Calculated properties

1. Os1 Sc2 Zn3 (P4/mmm, no. 123), lattice fixed to that of Mg3Sc2Os: DFT-PBEsol DOS near E_F (about ±0.2 eV) 0.431 states/eV per atom
2. ceria (CeO2), (111) biaxial strain, ε = +1%: DD-r²SCANH computed E_gap 3.3 eV [experimental value: unstrained CeO2 (Fm-3m): band gap = 3.2 eV (approximate value)]
3. Au1 Cu1 Si2 Sr1 (I-4m2, no. 119): DFT-r2SCAN 300 K lattice-scattering resistivity in the basal plane 15.95 μΩ·cm, ρ_c (phonon-limited, 300 K) 10.29 μΩ·cm, electron-phonon coupling constant λ 0.358, electronic mean free path at T = 300 K 10.66 nm
4. Ag1 Mg3 Zn2 (Amm2, no. 38): DFT-r2SCAN DOS near E_F (about ±0.4 eV) 0.248 states/eV per atom, frequency of the highest optical mode at Γ in the computed cell 300.1 cm^-1, E_mix (ref. AgZn5 and AgMg5, both P-62m) -34.86 meV/atom